Computed values

Formula & Space group & System & Functional & Remark & Result \\
\hline
CH$_2$CHCHCCH$_2$* on Al/Cu-terminated η2-CuAl(001), Miller indices in the b < c < a setting & - & - & optB88-vdW//rev-vdW-DF2 & the same calculation in rev-vdW-DF2 missed its lab check & adsorption energy E$_{ads}$ (negative = bound) -2.66 eV; formation energy referenced to gas-phase CH$_4$ and H$_2$ 4.43 eV \\
anatase (titanium dioxide) & - & missing Ti atom (v$_{\mathrm{Ti}}$), net spin 1 μB at charge -1 and 0 μB at charge -2, in a metastable form at charge -1 & DD-r2SCAN & one charge is never the lowest (negative U) & offset ΔQ of the potential energy curve minima for charge states -1 and -2 4.17 amu^½ Å; max. atomic displacement, -1/-2 0.56 angstrom \\
a free-standing (-111) film of 6 cation layers cut from monoclinic (P21/c) Hf0.5Zr0.5O2 & - & Hf and Zr in alternate planes, with 2 H2O taken up on each face, doped with 1 La for Hf and 1 interstitial H per 44 Å² cell, dopants in the second cation layer at the face with the higher vacuum level before doping & r2SCAN+rVV10 & not checked against measurements; sensitive to the arrangement of H; the k-mesh can miss a band edge & ionisation energy at the face with the higher vacuum level before doping 6.69 eV; IE at the face with the lower vacuum level in the undoped film 6.43 eV; E$_A$ at the face with the higher vacuum level prior to doping 2.45 eV; electron affinity of the surface that had the lower vacuum level before doping 2.18 eV; calculated band gap (counting any surface states) 4.25 eV \\
TiAl3 & I4/mmm & D022 structure, in tension along [100], other stresses relaxed & DFT (r2SCAN) & - & ΔV/V$_0$ at 1% tensile strain 0.5 %; ΔV/V$_0$ at 2.5% tensile strain 1.2 %; ΔV/V$_0$ at 5% tensile strain 2.5 %; ΔV/V$_0$ at 7.5% tensile strain 4.0 %; ΔV/V$_0$ at 10% tensile strain 5.5 %; ΔV/V$_0$ at 12.5% tensile strain 6.6 % \\